Vanadium (V, which isn't a vacancy) on Ga's site in GaAl3P4 [P-43m] (an ordered alloy, with the pure elements as reservoirs) was studied in rev-vdW-DF2 with HSE06 band edges (remark: not checked against measurements), where its formation energy with Fermi level in mid gap equals 1.27 eV and its most stable charge with Fermi level in mid gap equals 0.00 e.
Within rev-vdW-DF2, a parallel bilayer of CaI2 in AbC BcA stacking (sites lettered from the bottom, anions in capitals) (remark: not checked against measurements) is found to have a valence band maximum relative to the vacuum above of -6.771 eV and a conduction band minimum relative to the vacuum above of -3.124 eV.
One impact of a neutral 25 eV Ar atom on bare Ge(100)-p(2×2) surface with asymmetric dimers (θ_i = 0°, b = 0.78 Å from Ge at −3.0 Å and 1.28 Å from Ge at −4.4 Å relative to the top, T_slab = 0 K) was studied in PBEsol on r²SCAN geometries (remark: not checked against measurements; not converged with the k-mesh; one trajectory, not a mean), where its lasting energy change (of the relaxed slab and whatever left it, at rest, over the untouched slab and the free projectile) equals 1.71 eV.
the surface reaction H₂O* → OH* + H* on the (0001) face of ruthenium at an initial methylcyclopentadienyl (MeCp) coverage of 1.9 nm⁻² (lateral cell area: 1.59 nm²) was studied in optB88-vdW//rev-vdW-DF2 (remark: the same calculation in rev-vdW-DF2 missed its lab check on clean surfaces' barriers), where its activation barrier from the adsorbed reactant equals 0.68 eV and its reverse activation barrier from the separately adsorbed products equals 1.30 eV.
Within rev-vdW-DF2 on r²SCAN+rVV10 geometries, one N2 molecule in amorphous silicon nitride with excess silicon and 13 at.% incorporated H (SiN:H, simulated as Si₅₂N₅₆H₁₆) (remark: not checked against measurements; the glass is a bond-switching model; for the intact gas, which may also react with the glass; may be too low, as a cell with no path isn't counted; in some cells the gas reacts beyond the saddle, or the gas is partly an ion, which semilocal DFT favours) is found to have a barrier to permeation (highest point of the easiest path through the glass, relative to the free gas, median over 3 cells) of 4.05 eV and a barrier to diffusion (highest point of the easiest path through the glass, relative to the lowest site, median over 3 cells) of 4.19 eV.
Within transition-state theory on rev-vdW-DF2//r²SCAN+rVV10, the reaction O-Ti(OiPr)3* + H2O → O-Ti(OH)(OiPr)2* + iPrOH (co-reactant's ligand exchange; following O-H* + Ti(OiPr)4 → O-Ti(OiPr)3* + iPrOH; the grafted Ti is bonded to two O and one OH of the surface) on amorphous Ta₂O₅ with a surface OH concentration of 4.7 per nm² (lateral cell area of 1.27 nm²) (remark: r2SCAN+rVV10 missed its lab check on barriers; one patch of a glass that a learned potential made; the barrier may be largely the molecule's release from another site; the products lie above the transition state) is found to have a log10 of the rate of crossing the barrier in s⁻¹ (from the gas at 1 Torr, per free site, 100 °C) of 0.0, a log10 of the rate of crossing the barrier in s⁻¹ (from the gas at 1 Torr, per free site, 200 °C) of 0.4, a log10 of the rate of crossing the barrier in s⁻¹ (from the gas at 1 Torr, per free site, 300 °C) of 0.7, a log10 of the rate of crossing the barrier in s⁻¹ (from the gas at 1 Torr, per free site, 400 °C) of 0.9, a log10 of the rate constant of crossing the barrier in s⁻¹ (from the adsorbed state, 100 °C) of 3.4 and a log10 of the rate constant of crossing the barrier in s⁻¹ (from the adsorbed state, 200 °C) of 5.3.
intragranular diffusion of N in bulk Ir was studied in RPBE+D4 (remark: the same calculation in r2SCAN missed its lab check), where its energy of the substitutional N above the most stable state of N there equals 1.16 eV and its energy of the interstitial N above the most stable state of N there equals 0.00 eV.
Within HSE, the (Zr(Hf) + W(Hf)) complex in monoclinic HfO₂ (charge 0, spin 1, about C1 symmetry, nucleus: O with 1 Zr at 2.04 Å, 1 W at 2.05 Å and 1 Hf at 2.11 Å, 2.05 Å from the atom with the most spin) is found to have a net p spin on the atom (in its PAW sphere) of 0.023 electrons.
Within ωB97X-D3(BJ), the transition state of the gas-phase protolysis Zr(CH3O)2Cl2 + CH3OH → Zr(CH3O)3Cl + HCl (singlet path) is found to have a magnitude of the imaginary frequency of 107 cm-1 and a total Hirshfeld charge on the first reactant's atoms of 0.03 e.
O_S at the S core of the 30° Shockley partial dislocation in SZn [F-43m, cubic] (Burgers vector 1/6⟨112⟩, line along ⟨110⟩, glide plane (111), core structure: glide set, unreconstructed, one defect per 15.2 Å of line) was studied in r²SCAN (remark: this method missed its lab check in Si), where its binding energy to the dislocation (positive if they attract, Fermi level 0.99 eV above the valence band) equals 0.73 eV and its binding energy to the dislocation (positive if they attract, Fermi level 2.47 eV above the valence band) equals 0.73 eV.
a bilayer of GaSe-type Ga2SSe (Se-Ga-Ga-S from the bottom) on ZrS2 sliding from AbC AbbA to AbC BccB stacking (sites lettered from the bottom, anions in capitals, strained to a common lattice) was studied in DFT-LDA (remark: not checked against measurements), where its peak interlayer shear stress (out of AbC AbbA stacking) equals 479 MPa.
Within harmonic transition-state theory on RPBE//rev-vdW-DF2, cleavage of the ring–SiH₂ bond in cyclo[C(CH₃)(SiH₂)CHCHCHCH]*, giving (MeCp)* and SiH₂*, on the (210) face of HfSi terminated by Si (axes b < c < a) is found to have a log10 of the forward rate constant in s⁻¹ (200 °C) of 13.0, a log10 of the forward rate constant in s⁻¹ (300 °C) of 13.1, a log10 of the forward rate constant in s⁻¹ (400 °C) of 13.1 and a log10 of the backward rate constant in s⁻¹ (300 °C, per site at unit coverages) of 3.1.